First-principles data

## α-quartz SiO2(10-10) with 7.6 vicinal silanols per nm², Si atom (in C3H9Si; bonded to 3 C, and to O of the surface) of the adsorbed product of the step O-H* + SiMe3(NMe2) → O-SiMe3* + HNMe2, coverage 0.76 per nm²
PBEsol ΔSCF on r2SCAN+rVV10 geometries results
remark: not checked against measurements; the product may have lower forms
Si 2p3/2 XPS chemical shift vs. Si bonded to N and 3 C in gas-phase DMATMS: 0.62 eV